compound  method  elastic constant C13 [GPa]  elastic constant C33 [GPa]  elastic constant C44 [GPa]  Poisson's ratio (Voigt–Reuss–Hill average)  polycrystalline longitudinal elastic wave velocity vl [km/s]  polycrystalline transverse sound velocity [km/s]
WC-type MoN  PBEsol  240.8  782.2  133.6  0.289  8.253  4.498